{"formula": "amorphous-phase Al₂SiO₅", "case": "reaction Si-O + NH3 → Si-NH2 + H-O of one molecule with one Si-O bond, at one typical 1.66 Å bond of the attacked SiO4 unit, leaving O shared by 1 Si and 2 Al, its other bonds at 106° and 116° to this one", "xc": "transition-state theory on r²SCAN+rVV10", "remark": "not checked against measurements; a learned potential made the glass; other bonds change too; may be several orders of magnitude too high; the search is unsure in glasses with a metal; the attacked bond doesn't fully break; no tunnelling or back reaction", "log10 of the number of reactions per bond per second at 25 °C when equilibrated with the gas at 1 bar": -31.7}
{"formula": "hydrogenated amorphous silicon, with 10% H (modelled as H12Si108)", "case": "reaction Si-H + H2 → Si-H + H2 of one molecule with one Si-H bond, at one 1.49 Å bond picked as typical, with the attacked Si bonded to 1 H and 3 Si, and the leaving H to 1 Si", "xc": "transition-state theory on r²SCAN+rVV10", "remark": "not checked against measurements; a learned potential made the glass; other bonds change too; some cells of the glass have a lower form; may be several orders of magnitude too high; no tunnelling or back reaction", "log10 of the number of reactions per bond per second at 25 °C when equilibrated with the gas at 1 bar": -35.3}
{"formula": "phosphosilicate glass (PSG) with P:Si = 1:8 (Si₃₂P₄O₇₄ model)", "case": "reaction P=O + NH3 → P(NH2)-OH of one molecule with one P=O bond, at a 1.46 Å bond chosen as representative, where the P under attack has four O neighbors at 1.46, 1.55, 1.57 and 1.58 Å and the O of the double bond is bonded to 1 P", "xc": "transition-state theory on r²SCAN+rVV10", "remark": "not checked against measurements; the glass is a bond-switching model; other bonds change too; no tunnelling or back reaction", "log10 of the number of reactions per bond per second at 400 °C when equilibrated with the gas at 1 bar": -6.5, "log10 of the number of reactions per bond per second at 900 °C when equilibrated with the gas at 1 bar": -1.5}
{"formula": "amorphous-phase MgSiO₃", "case": "reaction Mg-O + HF → Mg-F + H-O of one molecule with one Mg-O bond, at one 2.02 Å bond picked for a low product, with the attacked Mg bonded to 5 O, and the leaving O to 1 Si and 2 Mg at angles of 91° and 137° to the bond", "xc": "transition-state theory on r²SCAN+rVV10", "remark": "not checked against measurements; a learned potential made the glass; other bonds change too; may be several orders of magnitude too high; the search is unsure in glasses with a metal; rough, as the saddle's unstable mode wasn't resolved; a higher saddle may lie on the way; counted from a lower form of the glass; no tunnelling or back reaction", "log10 of the number of reactions per bond per second at 25 °C when equilibrated with the gas at 1 bar": -4.8}
{"formula": "sp²-bonded a-BN", "case": "reaction B-N + NH3 → B-NH2 + H-N of one molecule with one B-N bond, scission of a representative 1.5 Å bond, with 3 N around the attacked boron and 3 B around the leaving nitrogen, whose other bonds lie 114° and 115° from it", "xc": "transition-state theory on r²SCAN+rVV10", "remark": "not checked against measurements; the glass is a bond-switching model; other bonds change too; may be several orders of magnitude too high; the highest of 2 saddles; no tunnelling or back reaction", "log10 of the number of reactions per bond per second at 25 °C when equilibrated with the gas at 1 bar": -29.3}
{"formula": "amorphous SiO_x (x = 1.75) in a supercell of composition Si₄₀O₇₀", "case": "reaction Si-O + NH3 → Si-NH2 + H-O of one molecule with one Si-O bond, for cleavage of one representative 1.63 Å bond between the attacked Si, bound to 3 O and 1 Si, and the leaving O, bridging 2 Si at 147°", "xc": "transition-state theory on r²SCAN+rVV10", "remark": "not checked against measurements; the glass is a bond-switching model; other bonds change too; the attacked bond doesn't fully break; no tunnelling or back reaction", "log10 of the number of reactions per bond per second at 400 °C when equilibrated with the gas at 1 bar": -9.8, "log10 of the number of reactions per bond per second at 900 °C when equilibrated with the gas at 1 bar": -3.5}
{"formula": "amorphous Si4O5N2", "case": "reaction Si-N + H2O → Si-OH + H-N of one molecule with one Si-N bond, at one 1.73 Å bond picked as typical, with the attacked Si bonded to 2 O and 2 N, and the leaving N to 3 Si at angles of 107° and 129° to the bond", "xc": "transition-state theory on r²SCAN+rVV10", "remark": "not checked against measurements; a learned potential made the glass; other bonds change too; the attacked bond doesn't fully break; no tunnelling or back reaction", "log10 of the number of reactions per bond per second at 400 °C when equilibrated with the gas at 1 bar": -4.4, "log10 of the number of reactions per bond per second at 900 °C when equilibrated with the gas at 1 bar": -0.3}
{"formula": "amorphous Nb2O5", "case": "reaction Nb-O + H2O → Nb-OH + H-O of one molecule with one Nb-O bond, at one 2.05 Å bond picked as typical, with the attacked Nb bonded to 7 O, and the leaving O to 2 Nb at an angle of 110° to the bond", "xc": "transition-state theory on r²SCAN+rVV10", "remark": "not checked against measurements; a learned potential made the glass; other bonds change too; the search is unsure in glasses with a metal; the attacked bond doesn't fully break; no tunnelling or back reaction", "log10 of the number of reactions per bond per second at 400 °C when equilibrated with the gas at 1 bar": 0.0, "log10 of the number of reactions per bond per second at 900 °C when equilibrated with the gas at 1 bar": 2.0}
{"formula": "amorphous hydrogenated silicon nitride (SiN:H) with 20 atomic percent hydrogen (simulation cell Si₄₄N₆₂H₂₆)", "case": "reaction Si-N + H2O → Si-OH + H-N of one molecule with one Si-N bond, at one 1.79 Å bond picked for a low transition state and for a low product, with the attacked Si bonded to 1 H and 3 N, and the leaving N to 1 H and 2 Si at angles of 109° and 136° to the bond", "xc": "transition-state theory on r²SCAN+rVV10", "remark": "not checked against measurements; the glass is a bond-switching model; may be several orders of magnitude too high; includes a lasting rearrangement of the glass; no tunnelling or back reaction", "log10 of the number of reactions per bond per second at 25 °C when equilibrated with the gas at 1 bar": 2.5}
{"formula": "amorphous-phase Hf₂Si₂O₅N₂", "case": "reaction Hf-N + NH3 → Hf-NH2 + H-N of one molecule with one Hf-N bond, at one 2.01 Å bond picked for a low transition state and for a low product, with the attacked Hf bonded to 4 O and 2 N, and the leaving N to 2 Si and 1 Hf at angles of 121° and 138° to the bond", "xc": "transition-state theory on r²SCAN+rVV10", "remark": "not checked against measurements; a learned potential made the glass; other bonds change too; the search is unsure in glasses with a metal; rough, as the saddle's unstable mode wasn't resolved; the attacked bond doesn't fully break; a higher saddle may lie on the way; no tunnelling or back reaction", "log10 of the number of reactions per bond per second at 400 °C when equilibrated with the gas at 1 bar": 4.3, "log10 of the number of reactions per bond per second at 900 °C when equilibrated with the gas at 1 bar": 5.6}
{"formula": "amorphous-phase HfSiO₄", "case": "reaction Si-O + H2O → Si-OH + H-O of one molecule with one Si-O bond, one reaction site chosen for a low transition state: 1.59 Å bond, attacked Si 4-fold coordinated by O, leaving O linked to 1 Si and 1 Hf at 117° from the bond", "xc": "transition-state theory on r²SCAN+rVV10", "remark": "not checked against measurements; a learned potential made the glass; other bonds change too; the search is unsure in glasses with a metal; the attacked bond doesn't fully break; no tunnelling or back reaction", "log10 of the number of reactions per bond per second at 400 °C when equilibrated with the gas at 1 bar": 2.7, "log10 of the number of reactions per bond per second at 900 °C when equilibrated with the gas at 1 bar": 6.3}
{"formula": "amorphous-phase ZrO₂", "case": "reaction Zr-O + H2O → Zr-OH + H-O of one molecule with one Zr-O bond, scission of a representative 2.05 Å bond, with 6 O around the attacked zirconium and 3 Zr around the leaving oxygen, whose other bonds lie 99° and 125° from it", "xc": "transition-state theory on r²SCAN+rVV10", "remark": "not checked against measurements; a learned potential made the glass; other bonds change too; the search is unsure in glasses with a metal; the attacked bond doesn't fully break; no tunnelling or back reaction", "log10 of the number of reactions per bond per second at 400 °C when equilibrated with the gas at 1 bar": -9.1, "log10 of the number of reactions per bond per second at 900 °C when equilibrated with the gas at 1 bar": -3.3}
{"formula": "amorphous Y2Si2O7", "case": "reaction Si-O + H2O → Si-OH + H-O of one molecule with one Si-O bond, at one 1.66 Å bond picked as typical, with the attacked Si bonded to 4 O, and the leaving O to 1 Si and 2 Y at angles of 99° and 126° to the bond", "xc": "transition-state theory on r²SCAN+rVV10", "remark": "not checked against measurements; a learned potential made the glass; other bonds change too; may be several orders of magnitude too high; the search is unsure in glasses with a metal; rough, as the saddle's unstable mode wasn't resolved; a higher saddle may lie on the way; no tunnelling or back reaction", "log10 of the number of reactions per bond per second at 25 °C when equilibrated with the gas at 1 bar": -16.9}
{"formula": "amorphous SiOₓ with x = 1.5 (modelled as Si44O66)", "case": "reaction Si-Si + NH3 → Si-NH2 + H-Si of one molecule with one Si-Si bond, at one 2.42 Å bond picked for a low transition state, with the attacked Si bonded to 2 O and 2 Si, and the leaving Si to 2 O and 2 Si at angles of 101°, 105° and 125° to the bond", "xc": "transition-state theory on r²SCAN+rVV10", "remark": "not checked against measurements; the glass is a bond-switching model; other bonds change too; may be several orders of magnitude too high; the search may have missed a lower form; no tunnelling or back reaction", "log10 of the number of reactions per bond per second at 25 °C when equilibrated with the gas at 1 bar": -25.9}
{"formula": "amorphous-phase HfAl₂O₅", "case": "reaction Al-O + H2O → Al-OH + H-O of one molecule with one Al-O bond, at one typical 1.77 Å bond of the attacked AlO4 unit, leaving O shared by 2 Al and 1 Hf, its other bonds at 113° and 142° to this one", "xc": "transition-state theory on r²SCAN+rVV10", "remark": "not checked against measurements; a learned potential made the glass; other bonds change too; the search is unsure in glasses with a metal; rough, as the saddle's unstable mode wasn't resolved; the attacked bond doesn't fully break; a higher saddle may lie on the way; no tunnelling or back reaction", "log10 of the number of reactions per bond per second at 400 °C when equilibrated with the gas at 1 bar": -4.6, "log10 of the number of reactions per bond per second at 900 °C when equilibrated with the gas at 1 bar": -0.6}
{"formula": "amorphous-phase CaMgSi₂O₆", "case": "reaction Si-O + H2O → Si-OH + H-O of one molecule with one Si-O bond, at one 1.61 Å bond between the attacked Si (bonded to 4 O) and the leaving O (bonded to 1 Si and 3 Ca, at 94°, 105° and 136° to the bond), selected for its low transition state", "xc": "transition-state theory on r²SCAN+rVV10", "remark": "not checked against measurements; a learned potential made the glass; other bonds change too; the search is unsure in glasses with a metal; the highest of 2 saddles; the attacked bond doesn't fully break; no tunnelling or back reaction", "log10 of the number of reactions per bond per second at 400 °C when equilibrated with the gas at 1 bar": 2.5, "log10 of the number of reactions per bond per second at 900 °C when equilibrated with the gas at 1 bar": 3.4}
{"formula": "amorphous SiBCN with 8 at.% H (Si₂₈B₂₄N₅₄C₈H₁₀ model)", "case": "reaction Si-C + HF → Si-F + H-C of one molecule with one Si-C bond, one site chosen for a low TS energy: bond length 1.82 Å, Si under attack bound to 3 N and 1 C, departing C bound to 1 B and 2 Si at 106° and 133° from the bond", "xc": "transition-state theory on r²SCAN+rVV10", "remark": "not checked against measurements; the glass is a bond-switching model; other bonds change too; this glass's gap and easiest reactions may be those of defects; may be several orders of magnitude too high; the attacked bond doesn't fully break; counted from a lower form of the glass; no tunnelling or back reaction", "log10 of the number of reactions per bond per second at 25 °C when equilibrated with the gas at 1 bar": 9.9}
{"formula": "methyl-terminated OSG (SiCOH) with Me/Si = 1.0 (Si₂₂C₂₂O₃₃H₆₆ cell)", "case": "reaction Si-CH3 + NH3 → Si-NH2 + CH4 of one molecule with one Si-CH3 bond, single typical site: bond length 1.84 Å, Si under attack with 3 O and 1 C neighbors, departing C with 3 H and 1 Si neighbors and angles to the bond of 109°, 111° and 113°", "xc": "transition-state theory on r²SCAN+rVV10", "remark": "not checked against measurements; the glass is a bond-switching model; other bonds change too; may be several orders of magnitude too high; no tunnelling or back reaction", "log10 of the number of reactions per bond per second at 25 °C when equilibrated with the gas at 1 bar": -31.8}
{"formula": "amorphous-phase Ta₂O₅", "case": "reaction Ta-O + H2O → Ta-OH + H-O of one molecule with one Ta-O bond, for one 1.92 Å Ta–O bond selected for low product energy, attacked Ta coordinated by 6 O, leaving O by 2 Ta, Ta–O–Ta angle 143°", "xc": "transition-state theory on r²SCAN+rVV10", "remark": "not checked against measurements; a learned potential made the glass; other bonds change too; may be several orders of magnitude too high; the search is unsure in glasses with a metal; the attacked bond doesn't fully break; no tunnelling or back reaction", "log10 of the number of reactions per bond per second at 25 °C when equilibrated with the gas at 1 bar": -6.4}
{"formula": "densified non-crystalline SiO₂", "case": "reaction Si-O + H2O → Si-OH + H-O of one molecule with one Si-O bond, one typical bond, r = 1.63 Å, θ(Si–O–Si) = 131°, nearest neighbors of attacked Si: 4 O, of leaving O: 2 Si", "xc": "transition-state theory on r²SCAN+rVV10", "remark": "not checked against measurements; the glass is a bond-switching model; other bonds change too; may be several orders of magnitude too high; the attacked bond doesn't fully break; no tunnelling or back reaction", "log10 of the number of reactions per bond per second at 25 °C when equilibrated with the gas at 1 bar": -21.9}
{"formula": "amorphous ZrSiO4", "case": "reaction Si-O + H2O → Si-OH + H-O of one molecule with one Si-O bond, at one 1.67 Å bond picked for a low transition state, with the attacked Si bonded to 4 O, and the leaving O to 1 Si and 2 Zr at angles of 98° and 105° to the bond", "xc": "transition-state theory on r²SCAN+rVV10", "remark": "not checked against measurements; a learned potential made the glass; other bonds change too; the search is unsure in glasses with a metal; rough, as the saddle's unstable mode wasn't resolved; no tunnelling or back reaction", "log10 of the number of reactions per bond per second at 400 °C when equilibrated with the gas at 1 bar": 4.5, "log10 of the number of reactions per bond per second at 900 °C when equilibrated with the gas at 1 bar": 4.6}
{"formula": "amorphous-phase Al₂O₃", "case": "reaction Al-O + H2 → Al-H + H-O of one molecule with one Al-O bond, local geometry of one bond selected for a low transition state: length 1.72 Å, Al–O–Al angles involving it 127° and 148°, 4 O nearest neighbours at the attacked Al, 3 Al at the leaving O", "xc": "transition-state theory on r²SCAN+rVV10", "remark": "not checked against measurements; a learned potential made the glass; other bonds change too; may be several orders of magnitude too high; the search is unsure in glasses with a metal; the attacked bond doesn't fully break; includes a lasting rearrangement of the glass; a higher saddle may lie on the way; no tunnelling or back reaction", "log10 of the number of reactions per bond per second at 25 °C when equilibrated with the gas at 1 bar": -11.4}
{"formula": "amorphous-phase Si₃N₄", "case": "reaction Si-N + NH3 → Si-NH2 + H-N of one molecule with one Si-N bond, local geometry of one bond selected for a low transition state: length 1.8 Å, Si–N–Si angles involving it 114° and 115°, 4 N nearest neighbours at the attacked Si, 3 Si at the leaving N", "xc": "transition-state theory on r²SCAN+rVV10", "remark": "not checked against measurements; a learned potential made the glass; other bonds change too; the attacked bond doesn't fully break; no tunnelling or back reaction", "log10 of the number of reactions per bond per second at 400 °C when equilibrated with the gas at 1 bar": -2.8, "log10 of the number of reactions per bond per second at 900 °C when equilibrated with the gas at 1 bar": 0.2}
{"formula": "amorphous-phase SrTiO₃", "case": "reaction Ti-O + H2O → Ti-OH + H-O of one molecule with one Ti-O bond, at one 1.8 Å bond between the attacked Ti (bonded to 5 O) and the leaving O (bonded to 1 Ti and 3 Sr, at 100°, 100° and 106° to the bond), selected for its low transition state", "xc": "transition-state theory on r²SCAN+rVV10", "remark": "not checked against measurements; a learned potential made the glass; other bonds change too; the search is unsure in glasses with a metal; rough, as the saddle's unstable mode wasn't resolved; the attacked bond doesn't fully break; a higher saddle may lie on the way; no tunnelling or back reaction", "log10 of the number of reactions per bond per second at 400 °C when equilibrated with the gas at 1 bar": 8.8, "log10 of the number of reactions per bond per second at 900 °C when equilibrated with the gas at 1 bar": 7.1}